According to r²SCAN+rVV10 shifted to the HSE06 gap, CH$_{6}$N$_{5}$NaO$_{3}$ (C2/c, no. 15) has a refractive index at 589 nm (along c) of 1.43, a refractive index at 589 nm (along b) of 1.69 and a refractive index at 589 nm (perpendicular to the bc plane) of 1.73.

At the r²SCAN+rVV10 shifted to the HSE06 gap level, C$_{26}$H$_{26}$Cd$_{2}$N$_{4}$O$_{10}$ (P-1, no. 2) shows a refractive index at 589 nm (at 49° from a) of 1.61, a refractive index at 589 nm (at 31° from b) of 1.80 and a refractive index at 589 nm (at 40° from c) of 1.88.

At the r²SCAN+U shifted to the HSE06 gap level, CaFeAs2O7 (P21/c) shows a refractive index at 589 nm (at 36° from c) of 1.78, a refractive index at 589 nm (at 15° from a) of 1.81 and a refractive index at 589 nm (along b) of 1.82.

At the r²SCAN+rVV10 shifted to the HSE06 gap level, TiSiTe$_{3}$ (R-3, no. 148) shows a refractive index at 589 nm (across c) of 3.36 and a refractive index at 589 nm (along c) of 3.44.

At the r²SCAN+U shifted to the HSE06 gap level, Co-1212 (Sr$_{2}$YCu$_{2}$CoO$_{7}$) shows a refractive index at 589 nm (along a) of 2.12, a refractive index at 589 nm (along b) of 2.47 and a refractive index at 589 nm (along c) of 2.46.

At the r²SCAN+rVV10 shifted to the HSE06 gap level, C$_{24}$H$_{22}$N$_{4}$O$_{8}$S$_{2}$ (P-1, no. 2) shows a refractive index at 589 nm (at 38° from b) of 1.56, a refractive index at 589 nm (at 16° from a) of 1.97 and a refractive index at 589 nm (at 34° from c) of 2.01.

According to r²SCAN+rVV10 shifted to the HSE06 gap, lanthanum silver selenide (LaAgSe$_{2}$) (Cc, no. 9) has a refractive index at 589 nm (at 53° from a) of 2.84, a refractive index at 589 nm (at 19° from c) of 2.95 and a refractive index at 589 nm (along b) of 2.96.

At the r²SCAN+rVV10 shifted to the HSE06 gap level, mercury arsenide (HgAs$_{2}$) (P-3m1, no. 164) shows a refractive index at 589 nm (across c) of 5.57 and a refractive index at 589 nm (along c) of 4.36.

At the r²SCAN shifted to the HSE06 gap level, MgGaIO6 (P-31c) shows a refractive index at 589 nm (across c) of 1.90 and a refractive index at 589 nm (along c) of 1.83.

At the r²SCAN+rVV10 shifted to the HSE06 gap level, C$_{10}$H$_{16}$ClN$_{3}$O$_{3}$ (P-1, no. 2) shows a refractive index at 589 nm (at 23° from a) of 1.58, a refractive index at 589 nm (at 16° from c) of 1.81 and a refractive index at 589 nm (at 37° from b) of 2.60.

At the r²SCAN shifted to the HSE06 gap level, sodium gold sulfide (NaAuS) (Ccce, no. 68) shows a refractive index at 589 nm (along a) of 2.36, a refractive index at 589 nm (along b) of 2.46 and a refractive index at 589 nm (along c) of 2.41.

At the r²SCAN+U+rVV10 shifted to the HSE06 gap level, rubidium scandium titanium bromide (RbScTiBr$_{6}$) (C2/c, no. 15) shows a refractive index at 589 nm (along c) of 1.85, a refractive index at 589 nm (along a) of 1.96 and a refractive index at 589 nm (along b) of 1.98.